Crystal; Symmetry; System; Theory; Remark; Surface energy σ [J m-2]
Ca3Sc2Sn3; P63/mcm; (0001) slab; r2SCAN meta-GGA; -; 0.8
SrMo4Re2Se8; P-1; (10-1) slab; r2SCAN meta-GGA; -; 0.4
LiAlGeO4; P4122; (001) slab; r2SCAN meta-GGA; may be polar; 1.7
Hf7RuO16; P1; (111) slab; r2SCAN meta-GGA; may be polar; 1.4
HfAu; P4/nmm; (110) slab; DFT (PBEsol); -; 1.7
Sc2Hf2ZrSi3; Cmcm; (101) slab; r2SCAN meta-GGA; -; 1.8
A15 Nb3In; -; (310) slab; r2SCAN meta-GGA; -; 2.0
cubic antiperovskite Ni3ZnN; -; (100) slab, spin polarization neglected; r2SCAN meta-GGA; -; 1.6
MoB4; P-3m1; (01-13) slab; r²SCAN+rVV10; -; 3.0
TaTe2I2; C2/m; (22-1) slab; r²SCAN+rVV10; -; 0.2
Pb9TiO11; P4; (212) slab; r²SCAN+rVV10; -; 0.5
Sc4Zr9S24; Cm; (001) slab; r²SCAN+rVV10; -; 0.2